KBa4O4 (I4/m); DFT-r2SCAN; cell volume per atom 25 Å3/atom
NaBeSb (P63/mmc); r2SCAN+rVV10; E_f -0.3 eV per atom
Rb2Na3InO4 (Pnnm); DFT-HSE06; theoretical bandgap 3.6 eV
AgHF2 (P4/mbm), Cd_Ag; derived from HSE06, and from a hydrogen-like model (on r2SCAN's band mass), and from the study of a defect (r2SCAN, against HSE06's band edges); formation energy of the ionized donor at the CBM 2.21 eV
L12 TiCo3 (Pm-3m); DFT-PBEsol; theoretical bandgap 0.0 eV
Cs4Li4Cu2Ga2Se5S3 (C2), (010) surface; DFT-r2SCAN (remark: may be polar); surface formation energy 0.4 J m-2
Cu3Ga2Al2 (P4/mmm); DFT-r2SCAN; crystallographic density D_x 6.51 g/cm3; energy above the lowest-energy combination of other phases 48 meV atom⁻¹; cohesive energy 3.64 eV per atom; density of states at the Fermi level 0.27 per eV per atom
Sn5O6 (P2/c); r2SCAN+rVV10; shear modulus G 30 GPa; elastic modulus 71 GPa
BeTh4Zr2Cl12 (P-1); DFT-HSE06; theoretical smallest direct gap 1.22 eV
Y7Ni4Sb3Te6 (P31m); r2SCAN+rVV10; shear modulus G 32 GPa; elastic modulus 80 GPa
Li3B13N14 (Pm); r2SCAN+rVV10; crystallographic density D_x 2.27 g/cm3; energy above the lowest-energy combination of other phases 37 meV atom⁻¹; cohesive energy 6.42 eV per atom
BeGa2O4 (R-3), H_i; r2SCAN, against HSE06's band edges; donor level below the CBM 0.72 eV; acceptor charge transition level referenced to the VBM 4.28 eV; ionisation energy of the defect's deepest level with respect to the closer band edge 0.72 eV; H⁺ interstitial formation energy at the top of the valence band (chemical potential from H2 gas) -2.14 eV
La2Pd6Cu (Fm-3m); DFT-r2SCAN; E_f -0.7 eV per atom
Sc6Rh8Pb3 (P-3m1); DFT-r2SCAN; cell volume per atom 18 Å3/atom
K2BaO2 (P-3m1); DFT-r2SCAN; cell volume per atom 21 Å3/atom
Cu2Ni3Mo2O10 (R-3m); r2SCAN+U; largest atomic magnetic moment 1.66 μ_B; μ_0M_s 0.00 T; ferromagnetic stabilization energy relative to the lowest competing magnetic order -3 meV per magnetic atom